1. two-atom system of uncharged Cs and Ta in free space, lowest electronic state found, classical scattering by the repulsive part of the potential, Cs striking Ta at rest, by laboratory energy: scalar-relativistic r2SCAN (remark: not checked against measurements) cross-section for nuclear stopping at an energy of 173 eV 504 eV Å², cross-section for nuclear stopping at an energy of 520 eV 964 eV Å², cross-section for nuclear stopping at an energy of 1734 eV 1820 eV Å², cross-section for nuclear stopping at an energy of 5203 eV 3060 eV Å²
2. wurtzite AlN in P63mc, carbon replacing nitrogen adjacent to a missing nitrogen atom, charge -1, spin 1/2, about Cs symmetry: r2SCAN on HSE06 geometries net spin magnetization summed over all Al sites 0.72 electrons, net spin magnetization summed over all C sites 0.00 electrons, net spin magnetization summed over all N sites 0.28 electrons
3. reaction 5 MoF6(g) + 13 SiH3CH3(g) → Mo5Si3(s) + 10 SiF3CH3(g) + 39/2 H2(g) + 3 CH3(g): CCSD(T) with measured sublimation enthalpies and rev-vdW-DF2's formation energy of the solid heat of reaction at 298 K (ΔH) -46.27 eV
4. Ta at the Σ19 (116)[1-10] symmetric tilt grain boundary in bcc Mo, substituting for Mo, 3.27 solute atoms per nm²: r2SCAN d_min(Ta-Mo) 2.63 Å, Bader charge on the tantalum solute 0.77 e, Δδ_n (normal expansion, relative to clean GB) -0.02 Å
5. O vacancy with added N near the amorphous Al2O3/amorphous InGaZnO4 interface, 2.5 Å into the amorphous InGaZnO4 from interface 2: HSE06 (remark: one site in one model) net magnetic moment (spin only) in charge state 0 1 μ_B, length of the shortest bond formed by the N atom, with Ga, charge state 0 1.903 Å, atomic charge of N in the intrinsic atomic orbital basis, charge state 0 -0.79 e, maximum Hirshfeld spin moment on a single atom (N), charge state 0 0.78 μ_B
6. LaF3(0001) slab, reaction La* + CH3CN(g) → La(CH3CN)* at a top La atom (originally bonded to 9 F), 1.33 nm² cell: rev-vdW-DF2//r2SCAN+rVV10 (remark: not checked against measurements) ΔE of ligand uptake -0.57 eV
7. the reaction Ru(CH2CHCHCH)(PhEt)* → Ru(PhEt)* + CH2CHCHCH* on Ru(0001), PhEt: ethylbenzene: rev-vdW-DF2 (remark: this method puts whole depositions too far uphill) ΔE_rxn (species adsorbed separately) -0.27 eV
8. Ru substituting for Rh at the Σ3 (112)[1-10] symmetric tilt grain boundary in RhAl with the CsCl structure, one solute atom per 0.87 nm²: r2SCAN (remark: not checked against measurements) segregation energy at the most stable site, relative to a substitutional site in bulk RhAl (negative = favorable segregation) 0.16 eV
9. diamond cubic Si, nitrogen substitutional, neutral, 1 unpaired electron, N relaxed off the site: HSE06 (partly with r2SCAN force constants) + T-matrix and Boltzmann transport (remark: the same calculation in r2SCAN missed its lab check; leaves out scattering by the defect's spin or reorientation; from a small supercell, whose images affect the defect strongly) defect concentration for a 10% reduction in lattice thermal conductivity at 300 K 7.6e+18 cm^-3, defect concentration for a 50% reduction in lattice thermal conductivity at 300 K 1.2e+20 cm^-3
10. near-interface V_O, a-Al2O3 on bixbyite In2O3(001), 1.2 Å into the amorphous Al2O3 from interface 1, total charge +1, reaction: H in the O vacancy → the vacancy + H on a nearby anion: HSE06 + transition-state theory with a kT/h prefactor (remark: one path at one site in one model; may include a change elsewhere in the stack; not checked against measurements) log10(k_forward [s⁻¹]), ZPE included, at 125 °C -4.7, log10(k_forward [s⁻¹]), ZPE included, at 400 °C 2.8, decadic logarithm of the ZPVE-corrected rate constant of the reverse reaction in s⁻¹ at 125 °C 8.2, decadic logarithm of the ZPVE-corrected rate constant of the reverse reaction in s⁻¹ at 400 °C 10.4
11. P42/nmc-phase Hf0.5Zr0.5O2 with 6.25% La and 3.12% Ce cation substitution, compensated by vacancies on 1.56% of the O sites, stress-free, one quasi-random Zr15Hf14La2CeO63 cell: PBEsol (remark: the same calculation in r2SCAN+rVV10 missed its lab check) mean strain-clamped static permittivity, electronic plus ionic 44.6, minimum principal value of the static relative permittivity tensor at fixed strain 25.0, intermediate principal value of the clamped static dielectric tensor 50.8, maximum principal static dielectric constant, strain-clamped 58.0
12. the product complex of the gas-phase ligand exchange ZrF4 + Si2H6 → ZrHF3 + SiH3SiH2F, singlet: ωB97X-D3(BJ) S − S(separated reactants) at 298 K and 1 bar -134.3 J/(mol K), sum of Hirshfeld atomic charges Σq over the fragment from reactant 1 -0.10 e
13. the N-terminated rock-salt TaN(111) / bcc W(110) junction, listed from the bottom up, matched at 5:6 surface cells, strained by up to 1%, each crystal's close-packed rows turned from the last one's by 19°: r2SCAN (remark: an idealized interface) interlayer spacing (between the lower TaN and the upper W) 1.73 Å, d_min(N–W) across the lower TaN/upper W interface 2.04 Å, d_min(Ta–W) across the lower TaN/upper W interface 2.76 Å
14. compacted SiO2 glass, one Xe atom, at one cell's lowest site, centred 2.95 Å from the nearest atom of the undisturbed glass, closest contact Xe to O 3.15 Å, at rest: r2SCAN+rVV10 (remark: the glass is a bond-switching model) atoms-in-molecules (AIM) charge on xenon 0.05 e, max. atomic displ. (host atoms) 0.21 Å, energy cost of deforming the glass 0.08 eV
15. unsaturated bond on a Si atom bonded to three other Si atoms, close to the interface of SiO2 on Si(001), model 3, 0.8 Å into the Si from interface 2, total charge +1, reaction: Si-H + H on an anion → bare Si + H2: r2SCAN (remark: one path at one site in one model; the H2 is bound to the site; the reactants have a lower arrangement; the same calculation in HSE06 missed its lab check) reactant-state energy measured from the separated neutral dangling bond, H2 in vacuum and a hole at the valence band maximum of silicon 0.44 eV
16. zinc blende InP, interstitial lithium, charge +1, no free-carrier scattering, 1e20 defects/cm³: r2SCAN + T-matrix and Boltzmann transport (remark: this method missed its lab check on dopants that give free carriers; the defect's scattering is probably a little low) average rate of phonon scattering by defects at 0.5 THz 0.011 ns⁻¹, average rate of phonon scattering by defects at 1 THz 0.32 ns⁻¹, average rate of phonon scattering by defects at 1.5 THz 4.2 ns⁻¹, average rate of phonon scattering by defects at 2 THz 31 ns⁻¹, average rate of phonon scattering by defects at 3 THz 42 ns⁻¹